Simulation summary

[transition-state theory on optB88-vdW//r²SCAN+rVV10 (no better than guessing on published processes)] Ru(0001), with a full layer of H in fcc hollows versus amorphous SiO2 with 4.1 OH per nm², initial uptake of (cyclopentadienyl)tris(dimethylamido)hafnium with no inhibitor, precursor at 10 Pa (remark: r2SCAN+rVV10 missed its lab check on sticking probabilities; first steps on ideal surfaces, not a film's selectivity; one patch of a glass that a learned potential made; the slab has a lower form; this approach missed its lab check on selectivity; uptake on H-covered Ru is rough): log10 of the uptake rate on H-covered Ru over that on SiO2 (150 °C) = -8.1, log10 of the uptake rate on H-covered Ru over that on SiO2 (250 °C) = -7.7, log10 of the uptake rate on H-covered Ru over that on SiO2 (350 °C) = -7.3